First-principles data

Compound	Symmetry	System	Method	Remark	Result
reaction Ir(acac)(CO)2* → Ir(CO)2* + acac* on Ir(111) precovered with 1.2 acac per nm²	-	1.61 nm² cell, acac: acetylacetonate	harmonic transition-state theory on optB88-vdW//rev-vdW-DF2	the same calculation in rev-vdW-DF2 missed its lab check on clean surfaces' barriers; the saddle has no imaginary mode on a rigid slab; DFT didn't follow the whole path; may be too fast, as any rise to the separated fragments isn't counted	log10 of the forward rate constant in s⁻¹ (200 °C) 0.9; log10 of the forward rate constant in s⁻¹ (300 °C) 2.8; log10 of the forward rate constant in s⁻¹ (400 °C) 4.2; log10 of the reaction probability per collision from the gas (300 °C, if the layer doesn't block it) 0.0
slab model of the tetragonal Hf<sub>0.5</sub>Zr<sub>0.5</sub>O<sub>2</sub> (100) surface (P42/nmc, free-standing, 8 cation layers)	-	indexed on a 3.6 × 3.6 × 5.2 Å cell, Hf and Zr in alternate planes, with 1 H2O taken up on each face per 37 Å² cell	r2SCAN+rVV10	this method missed its lab check; it may have no barrier to the lower form; only metastable	surface energy (mean of both faces, relative to the crystal and free H2O at 0 K) 0.9 J/m2
P21/c Hf<sub>0.5</sub>Zr<sub>0.5</sub>O<sub>2</sub> with 3.12% of the cations replaced by Ba, charge-balanced by O vacancies at 1.56% site concentration	-	clamped to the polar phase's (001) plane at 0% biaxial strain, in its own lowest orientation, one quasi-random Zr16Hf15BaO63 cell	LDA	not checked against measurements	mean static permittivity (at fixed strain) 18.7; static permittivity normal to the film (at fixed strain, with its long axis along the film's normal and its twofold axis in the film's plane) 15.8; mean optical permittivity 5.16; lowest principal static permittivity (at fixed strain) 15.4; middle principal static permittivity (at fixed strain) 20.1; highest principal static permittivity (at fixed strain) 20.6
Σ5 (001) twist grain boundary in CsCl-type RhAl	-	-	r2SCAN	-	radius of the largest interstitial hole, to the nearest nucleus 2.08 Å
gaseous MoCl4(OtBu)	-	name: (tert-butoxo)tetrachloromolybdenum	ωB97X-D3(BJ)	-	shortest Mo-Cl distance (center to ligand) 2.268 Å; longest Mo-Cl distance (center to ligand) 2.296 Å; Mo-O distance 1.737 Å; smallest Cl-Mo-Cl angle 85 degrees; largest Cl-Mo-Cl angle 156 degrees; smallest Cl-Mo-O angle 102 degrees
amorphous indium gallium zinc oxide with an atomic ratio of In:Ga:Zn = 1:1:2	-	Zn atom (neighbours O at 1.94, 1.96, 2.01 and 2.17 Å; H at 1.83 Å; nearest metal Zn at 2.67 Å; 1.83 Å from the defect) at interstitial H (charge 0; as H on metal; nearest metals Zn at 1.8 Å, Zn at 1.8 Å, Ga at 2.5 Å, Zn at 2.9 Å and Zn at 3.0 Å)	LAK on r2SCAN geometries	a learned potential made the glass; the structure isn't a minimum in HSE06; this form is never the stable one in HSE06	net s spin on the atom (in its PAW sphere) -0.012 electrons; net p spin on the atom (in its PAW sphere) -0.005 electrons; net d spin on the atom (in its PAW sphere) 0.067 electrons
zinc blende Si<sub>0.5</sub>Ge<sub>0.5</sub>	F-43m, #216	Fe<sub>i</sub>, an ordered alloy, charge 0, spin 1, about Td symmetry, nucleus: Si with 4 Ge at 2.40 Å, 9.9 Å from the atom with the most spin, mean of 12 alike	PBEsol on HSE06 geometries	the isotropic part lacks core polarization	isotropic ²⁹Si hyperfine coupling a 1.25 MHz; axial ²⁹Si hyperfine coupling b (A∥ = a + 2b) 0.09 MHz
low-density amorphous structure of InGaZnO<sub>4</sub> at 4.75 grams per cubic centimetre	-	O atom (bonded to 3 In and 1 Ga; to 2 In and 1 Ga without the defect; 3.49 Å from the defect) at interstitial H (charge +1; as a hydroxyl; nearest metals Zn at 2.4 Å, Ga at 2.5 Å, Ga at 2.6 Å, In at 2.8 Å and In at 3.0 Å)	HSE06 on r2SCAN geometries	such values missed their lab check; a learned potential made the glass; includes a lasting rearrangement of the glass	quadrupole coupling C_Q of ¹⁷O -3.32 MHz
MoNiP	P-62m, #189	r2SCAN structure	LAK	-	product ρλ of resistivity and mean free path (constant mean free path, along a) 16.2 ×10⁻¹⁶ Ω m²; product ρλ of resistivity and mean free path (constant mean free path, along c) 17.8 ×10⁻¹⁶ Ω m²; product ρλ of resistivity and mean free path (constant mean free path, from the conductivity's mean over directions) 16.7 ×10⁻¹⁶ Ω m²
splitting of a free Si<sub>2</sub>H<sub>5</sub> molecule into neutral SiH<sub>3</sub>SiH and H fragments	-	-	ωB97M-V//ωB97X-D3(BJ)	not checked against measurements	bond dissociation energy at 0 K 2.91 eV
O-graphene system (single atom, defect-free sheet, no substrate)	-	-	transition-state theory on RPBE-D3(0) on r2SCAN+rVV10 geometries	not checked against measurements; bonds of the sheet break open; the atom probably desorbs more easily than it passes; rough, by a factor of ten or more; no tunnelling	log10 of the rate of crossing the barrier through the sheet in s⁻¹ (from where it lands, 25 °C) -76.0; log10 of the rate of crossing the barrier through the sheet in s⁻¹ (from where it lands, 400 °C) -26.5
clean (110) surface of Mo	-	reaction AlHMe2 → AlMe2* + H* (dissociative adsorption), 1.12 nm² cell	RPBE//r2SCAN+rVV10	r2SCAN+rVV10 missed its lab check on barriers; a barrierless path may exist	activation barrier (from the adsorbed state) 0.07 eV; transition-state energy (relative to the separated reactants) -1.65 eV; reverse barrier 0.10 eV